Ba$_8$PtGa$_2$ intermetallic in C2/m by r2SCAN -> Ba 5d projected DOS at the Fermi level (states/eV per Ba atom) 0.49, Pt 5d projected DOS at the Fermi level (states/eV per Pt atom) 0.083, Ga 4s projected DOS at the Fermi level (states/eV per Ga atom) 0.011, Ga 4p projected DOS at the Fermi level (states/eV per Ga atom) 0.74
TaVFe$_2$ intermetallic in P4/mmm by r2SCAN -> Ta 5d projected DOS at the Fermi level (states/eV per Ta atom) 0.84, V 3d projected DOS at the Fermi level (states/eV per V atom) 0.63, Fe 3d projected DOS at the Fermi level (states/eV per Fe atom) 0.65
CN$_4$Ti$_5$ in Immm by r2SCAN -> Ti 3d projected DOS at the Fermi level (states/eV per Ti atom) 0.62, C 2p projected DOS at the Fermi level (states/eV per C atom) 0.12, N 2p projected DOS at the Fermi level (states/eV per N atom) 0.10
Ca2Au2Al3 in C2/m by r2SCAN -> Ca 3d projected DOS at the Fermi level (states/eV per Ca atom) 0.51, Au 5d projected DOS at the Fermi level (states/eV per Au atom) 0.10, Al 3p projected DOS at the Fermi level (states/eV per Al atom) 0.49
ordered Hf$_{0.5}$Ti$_{0.5}$Sb$_{0.5}$P$_{0.5}$ in P6$_3$mc by r2SCAN -> Hf 5d projected DOS at the Fermi level (states/eV per Hf atom) 0.34, Ti 3d projected DOS at the Fermi level (states/eV per Ti atom) 0.58, Sb 5s projected DOS at the Fermi level (states/eV per Sb atom) 0.007, Sb 5p projected DOS at the Fermi level (states/eV per Sb atom) 0.043, P 3p projected DOS at the Fermi level (states/eV per P atom) 0.023
titanium palladium nitride (Ti$_4$Pd$_2$N) in Fd-3m by r2SCAN -> Ti 3d projected DOS at the Fermi level (states/eV per Ti atom) 1.24, Pd 4d projected DOS at the Fermi level (states/eV per Pd atom) 0.28, N 2p projected DOS at the Fermi level (states/eV per N atom) 0.030
Fe$_3$Al intermetallic in P4/mmm by r2SCAN -> Fe 3d projected DOS at the Fermi level (states/eV per Fe atom) 0.46, Al 3p projected DOS at the Fermi level (states/eV per Al atom) 0.18
Ca2AgSn2 in P4/mbm by r2SCAN -> Ca 3d projected DOS at the Fermi level (states/eV per Ca atom) 0.25, Ag 4d projected DOS at the Fermi level (states/eV per Ag atom) 0.072, Sn 5s projected DOS at the Fermi level (states/eV per Sn atom) 0.037, Sn 5p projected DOS at the Fermi level (states/eV per Sn atom) 0.40